[r2SCAN+rVV10] tBuOH adsorbed on bare monoclinic ZrO2(-111), coverage 0.75 per nm², intact (remark: at best metastable, as a reacted form is lower in r2SCAN+rVV10): net charge of the adsorbed species by Bader partitioning = 0.00 e, adsorption-induced vacuum level shift = -0.57 eV
[ωB97M-V with measured sublimation enthalpies and rev-vdW-DF2's formation energy of the solid] reaction Ti(N(CH3)2)2Cl2(g) + 4 SiH4(g) → TiSi2(s) + 2 CH3NCH2(g) + 2 SiH3Cl(g) + 6 H2(g) (remark: this method missed its lab check): enthalpy change of the reaction at 298 K = 1.49 eV
[ωB97X-D3(BJ)] the gas-phase protolysis Al(CH3)Cl2 + HCl → AlCl3 + CH4: distance between the Al and C atoms of the reacting bond in the first reactant = 1.93 Å, Mayer bond order of the reacting Al-C bond in the first reactant = 1.13, Hirshfeld partial charge on the Al atom of the first reactant = 0.56 e, internuclear distance of the reacting H–Cl bond in the second reactant = 1.28 Å, Mayer bond order (MBO) of the reactive H–Cl bond in the second reactant = 0.99
[r2SCAN+rVV10] bare (111)-oriented rhodium surface, Cl atom (in Cl2Ti; bonded to Ti, and to Rh of the surface; one of 2 alike) of the adsorbed product of the step TiCl3* → TiCl2* + Cl* (earlier: TiCl4 dissociates at its bond to Cl), coverage 1.01 per nm² (remark: the product may have lower forms): Cl–Ti bond length = 2.32 Å, adsorbate–substrate bond distance d(Cl–Rh) = 2.53 Å, height h above the top non-H atom of the adsorbate-free slab = 2.6 Å
[HSE06] α-quartz GeO2 (P3121), F on O's site next to a vacancy of Ge, charge 0, spin 1/2, about C1 symmetry, nucleus: F with 1 Ge at 1.71 Å, part of the defect, 2.91 Å from the atom with the most spin (remark: in a test radical the isotropic part was over 25% off the all-electron value): principal value of A(¹⁹F) with the smallest magnitude = -3.90 MHz, middle-magnitude ¹⁹F HFC tensor principal component = -4.00 MHz, ¹⁹F principal hyperfine coupling constant (largest in magnitude) = 5.06 MHz, core-polarization contribution to the isotropic ¹⁹F hyperfine constant = -0.12 MHz
[ωB97M-V/SMD//B3LYP-D4 with 12 explicit outer waters] acid ionization [Au(C₅H₇O₂)(H₂O)](aq) ⇌ H⁺(aq) + [Au(C₅H₇O₂)(OH)]⁻(aq), ligand, in any protonation state: acetylacetonate (remark: this method missed its lab check; the method's mean absolute error on like measurements is 1.6 log units): acid dissociation exponent at 25 °C = 8.0, standard molar Gibbs energy of reaction at 25 °C = 45.6 kJ mol⁻¹
[PBEsol on r2SCAN geometries] single interstitial Ni atom in a-SrTiO₃, Fermi level at mid-gap (remark: not checked against measurements; a learned potential made the glass): most stable charge state = 1 e
[rev-vdW-DF2] dissociation of adsorbed Al(CH₃)₂Cl into adsorbed Al(CH₃)₂ and Cl on the Br-covered, Al-terminated Al₃Ti(110) surface (8.6 Br nm⁻²), 1.4 nm² cell (remark: this method missed its lab check on clean surfaces' barriers; the layer has a lower arrangement that the search missed; the surface itself rearranges; counts from the reactant's rearranged layer; the top may be too high, as its layer is in a higher form than the reactant's; may include a further rebuilding of the surface; it binds differently on the clean surface; the clean surface's value is doubtful): transition-state destabilization relative to the clean surface, both energies referenced to the gas (positive = less stable) = 2.19 eV
[r2SCAN+rVV10] α-Al₂O₃(11̄02) covered by 4.1 terminal OH and 4.1 bridging OH groups per nm², etch step *Al + *OH + HF(g) + HF(g) → *Al-F + HF(g) + H2O(g) (HF turning OH into H2O, with a second HF as the proton's relay), 1.22 nm² cell: slab valence band maximum (VBM) including surface states, relative to vacuum, before reaction = -6.53 eV, lowest unoccupied orbital energy of the initial slab on the absolute vacuum scale = -1.34 eV, vacuum-referenced energy of the slab's highest occupied state after reaction and desorption of any volatile product = -6.78 eV, position of the slab's lowest empty electronic level after the step and loss of any gaseous product (vacuum level set to zero) = -1.58 eV
[rev-vdW-DF2] CH₃CHCHC adsorbed on the Co/Si-terminated CoSi₂(110) surface: nearest surface Si distance from adsorbate C = 1.86 Å, nearest surface Co distance from adsorbate C = 2.03 Å, d_max(C-C) within the adsorbate = 1.50 Å, d(C–H) in the adsorbate = 1.10 Å
[HSE06 on r2SCAN geometries] amorphous oxide with a metal composition of In:Ga:Zn = 4:1:1, In atom (neighbours O at 2.07, 2.08, 2.12, 2.24 and 2.34 Å; nearest metal Zn at 3.00 Å; 2.47 Å from the defect) at an O vacancy with one H 3.5 Å away (charge 0; as H on metal; the missing O was bonded to 2 In, 1 Ga and 1 Zn; the metals nearest to the vacant site are Zn at 1.9 Å, In at 1.9 Å, Zn at 2.7 Å, In at 2.7 Å and In at 3.5 Å) (remark: not checked against measurements; a learned potential made the glass; it may ionize in a larger cell; this method's Ga and In couplings were 30 to 70% too small in two measured radicals; the isotropic part lacks core polarization; this form is never the stable one in HSE06): A_iso(¹¹⁵In) = 44.6 MHz, principal hyperfine parameter A_ii of ¹¹⁵In (smallest in magnitude) = 40.7 MHz, ¹¹⁵In hyperfine interaction along the principal axis of second-strongest coupling = 41.5 MHz, ¹¹⁵In hyperfine coupling tensor principal component (largest in magnitude) = 51.5 MHz
[rev-vdW-DF2//r2SCAN+rVV10] amorphous Si₂N₂O with NH₂, OH and NH surface densities of 1.7, 3.4 and 3.4 nm⁻², respectively, etch step (*N)(*O)2Si(NH2) + H2O(g) → (*N)(*O)2Si(OH) + NH3(g) (H2O replacing NH2), at the Si that starts bonded to O at 1.63, O at 1.64, N at 1.71 and N at 1.72 Å, whose 1.71 Å bond breaks, 1.18 nm² cell (remark: r2SCAN+rVV10 missed its lab check on barriers; its edge-sharing tetrahedra may be unusually reactive; one patch of a glass that a learned potential made; one site of one small amorphous model; the surface is metastable, as it has a lower form): reaction barrier measured from the adsorbed initial state = 1.23 eV, transition-state energy relative to the separated reactants = 0.41 eV, E_a,rev (from adsorbed products) = 1.28 eV
[PBE0-D3(BJ)/SMD//B3LYP-D4] Si–N bond cleavage in SiF₃-N(CH₃)₂ (a cluster model of SiCN) by OH⁻ in aqueous solution, 3 further explicit waters, etchant at 1 mol/L, associative path (remark: this method missed its lab check; the change with temperature is unreliable; ωB97M-V's Si-N barriers are far below those from measured etch rates): common logarithm of the transition-state theory (TST) rate per bond per second in 1 molar etchant at 80 °C = 4.2
[harmonic transition-state theory on RPBE//rev-vdW-DF2] dissociation of adsorbed SiH₃Cl into SiH₂Cl* and H* on Si-terminated NiSi₂(111) bearing 1.7 PF₃ per nm², 1.15 nm² cell (remark: the reactant is unbound in this method, so this means little): log10 of the forward rate coefficient in s⁻¹ at 200 °C = 4.5, log10 of the forward rate coefficient in s⁻¹ at 300 °C = 5.7, log10 of the forward rate coefficient in s⁻¹ at 400 °C = 6.6
[HISS] complex of one nitrogen vacancy and 2 hydrogen atoms near the interface of SiO₂ on the polar surfaces of GaN, 1.3 Å into the GaN from interface 1, the Ga face, (0001), of GaN against SiO2 (remark: one site in one model; shallow levels aren't counted; the passivant doesn't stay bonded at the defect; the defect moves or rebonds away from this site; includes a wider rearrangement of the stack; its depth differs with its charge): thermodynamically stable charge state for E_F at the GaN valence band maximum = 5 e, charge state with the lowest formation energy for E_F at the CBM of GaN = -1 e
[DD-PBE0 on HSE06 geometries] wurtzite GaN (P63mc), Ge on Ga's site next to Mn on Ga's site, charge +1, spin 2, about C1 symmetry, nucleus: Mn with 4 N at 1.92 to 2.08 Å, part of the defect and with the most spin (remark: transition-metal guests' couplings missed their lab check; the orbital term is left out, and may be large): ⁵⁵Mn isotropic hyperfine coupling constant = -91.1 MHz, ⁵⁵Mn anisotropic hyperfine coupling b (A∥ = a + 2b) = -25.9 MHz
[HSE06-D3(BJ)//r2SCAN+rVV10] amorphous InGaZnO₄ with a surface OH concentration of 6.9 per nm², reaction O-H* + O-GaMe2* → (O)2GaMe* + CH4 (later ligand exchange; following O-H* + GaMe3 → O-GaMe2* + CH4; the grafted Ga is bonded to two O of the surface), 1.16 nm² cell (remark: r2SCAN+rVV10 missed its lab check on barriers; one patch of a glass that a learned potential made; other bonds change too; the ligand first passes to the surface, so it's no direct exchange): E_act, greatest rise from an energy minimum to a first-order saddle point = 1.46 eV, reverse reaction barrier, largest minimum-to-saddle-point rise = 1.04 eV
[rev-vdW-DF2] the reaction CH3OH* → CH2OH* + H* on Mo(110) precovered with 10.7 O per nm², 1.12 nm² cell (remark: this method missed its lab check on clean surfaces' barriers; the layer has a lower arrangement that the search missed; any barrier to entering the layer is left out): transition-state energy relative to the gas-phase reactant = 0.13 eV
[LAK on r2SCAN geometries] a-In-Zn-O (cation ratio In:Zn = 5:1), O atom (bonded to 3 In; to 4 In without the defect; 2.80 Å from the defect) at interstitial H (charge -1; as H on metal; nearest metals In at 1.7 Å, In at 2.5 Å, In at 3.1 Å, In at 3.3 Å and In at 3.4 Å) (remark: such values missed their lab check; a learned potential made the glass; usually not the lowest form at this charge; includes a lasting rearrangement of the glass): ¹⁷O quadrupole coupling C_Q (eQV_zz/h) = 1.81 MHz
[LAK on r2SCAN geometries] amorphous oxide with a metal composition of In:Ga:Zn = 3:1:2, In atom (bonded to 6 O; 3.25 Å from the defect) at interstitial H (charge -1; as H on metal; nearest metals Zn at 1.7 Å, In at 1.9 Å, In at 2.2 Å, In at 2.8 Å and In at 3.2 Å) (remark: such values missed their lab check, which had only other elements; a learned potential made the glass; usually not the lowest form at this charge): ¹¹⁵In C_Q = 200 MHz
[r2SCAN+rVV10] hydroxylated β-Ga2O3(010), with 5.8 terminal OH and 5.8 bridging OH per nm², reaction OH* + N2H4 → NHNH2* + H2O (surface group's replacement), 1.37 nm² cell (remark: not checked against measurements): E_ads before reaction (negative = bound) = -1.56 eV, energy of the separated products relative to the separated reactants = 0.64 eV, energy of reaction from isolated reactants to isolated products, at the best site identified = 0.12 eV, product-complex energy relative to the separated reactants (products adsorbed, not yet desorbed) = -0.42 eV, energy needed to release the adsorbed product into the gas phase = 1.06 eV
[RPBE] titanium monoaluminide (P4/mmm), L10 structure, in biaxial tension in (110), equal strains in the plane, free along its normal (remark: past the first instability in r2SCAN): average in-plane true stress at 18% biaxial strain = 19.5 GPa, average in-plane true stress at 20% biaxial strain = 19.8 GPa, average in-plane true stress at 22% biaxial strain = 19.9 GPa, average in-plane true stress at 24% biaxial strain = 19.8 GPa, average in-plane true stress at 26% biaxial strain = 19.5 GPa
[rev-vdW-DF2] surface reaction CHCOH_ads → CCOH_ads + H_ads on single-crystal Ir(100) (remark: this method missed its lab check): activation energy from the adsorbed reactant = 1.11 eV, transition-state energy relative to the gas-phase reactant = -3.28 eV
[r2SCAN] wurtzite beryllium monoxide (P6₃mc), Li_{Be}-Hᵢ complex, in its lowest form at each charge (remark: the pair may not be bound; not checked against measurements): (0/−2) level relative to the valence band maximum = 5.49 eV, pressure derivative of the (0/-2) level position above the valence-band maximum = 18 meV/GPa, linear pressure coefficient of E_CBM − ε(0/-2) = 32 meV/GPa